First-principles data

With r2SCAN+rVV10 on rescaled r2SCAN geometries, we obtain for an interstitial helium atom (Heᵢ) in Ta₂N (space group P3̄1m, No. 162) (another low site, He next to 4 Ta and 3 N, 1.44 Å from the nearest ideal Ta site) (remark: not checked against measurements) an energy relative to the most stable r2SCAN site (He with 3 Ta and 3 N neighbors) excluding zero-point energy of 0.23 eV.
With RPBE on rescaled r2SCAN geometries, we obtain for an interstitial helium atom (Heᵢ) in CoSi (space group P2₁3, No. 198) (another low site, He next to 3 Si and 4 Co, 1.66 Å from the nearest ideal Si site) (remark: not checked against measurements) an energy relative to the most stable r2SCAN site (He with 2 Co and 1 Si neighbors) excluding zero-point energy of -0.05 eV.